Computed values

DFT (r2SCAN) predicts that rhombohedral AgBa2O2F in R-3m has a nearest neighbours (Ag–O) of 2.03 Å, a nearest neighbours (Ba–O) of 2.53 Å and a nearest neighbours (Ba–F) of 2.95 Å.

DFT (r2SCAN) gives trigonal LaNa3P2 in P-3m1 a theoretical least direct gap of 1.88 eV.

DFT (r2SCAN) gives orthorhombic Pt2PdCaO6 in Cmmm a field gradient Vzz (Ca) of -5.28 ×10²¹ V/m², a field gradient's asymmetry (Ca) of 0.42, a quadrupole coupling size (Ca) of 5.20 MHz and a highest NQR line (Ca) of 1.09 MHz.

r2SCAN+rVV10 gives triclinic C34H18O20Sr5 in P-1 a hole mass (at 3° from [1−10]) of 15 m_e, a hole mass (at 21° from c) of 17 m_e and a hole mass (at 28° from [110]) of 35 m_e.

r2SCAN+rVV10 predicts that orthorhombic ScAg2Cl5 in Cmcm has an electron density of states mass of 4.8 m_e, an effective density of conduction states at 300 K of 2.7e+20 per cm³, a distance to the next conduction band of 0.00 eV, a hole mass of 3.2 m_e, a hole density of states mass of 5.3 m_e and an effective density of valence states at 300 K of 3.1e+20 per cm³.

DFT (r2SCAN) predicts that CrPtGa in Cm has a magnetisation of 0.046 T and a spin polarisation at Fermi level of 19 %.

DFT (r2SCAN) predicts that cubic AlZrRh2 in Fm-3m has an interband ε2 (3 eV) of 18 and an interband ε2 (5 eV) of 14.

DFT (r2SCAN) gives tetragonal Ga3Cu4Ca2Ge in P-4m2 a permittivity at 633 nm (ε1) of -17 and a permittivity at 633 nm (ε2) of 14.

r2SCAN+U+rVV10 gives monoclinic FeCu2Br6 in C2/c a resistivity times mean free path along worst axis of 742 ×10⁻¹⁶ Ω m² and a spin polarisation of current of 100 %.

r2SCAN+U gives monoclinic MoUNa2O6 in P2_1/c a site moments (U) of 0.19 μB and a site moments (Mo) of 1.06 μB.

hybrid DFT (HSE06) gives Rb2KRhCl6 in P-3m1 a theoretical least direct gap of 3.51 eV and a theoretical band gap with spin-orbit coupling of 3.44 eV.

DFT (r2SCAN) gives tetragonal CuTi2H2 in I4/mmm a bulk modulus of 145 GPa.